Computed values

crystal  space group  case  method  remark  surface energy [J/m²]
orthorhombic CoNiSi₂ (cobalt nickel silicide)  Pmm2  (110) slab, 6.5 Å slab  SevenNet-l3i5 (machine-learned potential)  -  1.0
fluorite CdF2  Fm-3m  (111) surface, 6.2 Å film  revTPSS  doubtful: it includes the strain energy of another functional's geometry  0.3